Simulation summary

Ba2Au7As (P-4m2) was studied in r2SCAN, where its real permittivity ε′ at 633 nm equals -3.1 and its imaginary part of the dielectric function at 633 nm equals 19.
Zr<sub>4</sub>Ti<sub>3</sub>Co<sub>2</sub> (C2/m, No. 12) was studied in r2SCAN, where its real permittivity ε′ at 633 nm equals -0.39 and its imaginary part of the dielectric function at 633 nm equals 26.
Within r2SCAN, MgHg<sub>2</sub> (I4/mmm, No. 139) is found to have a real permittivity ε′ at 633 nm of -27 and an imaginary part of the dielectric function at 633 nm of 26.
Within r2SCAN, WPt6Cu (P4/mmm) is found to have a real permittivity ε′ at 633 nm of -11 and an imaginary part of the dielectric function at 633 nm of 55.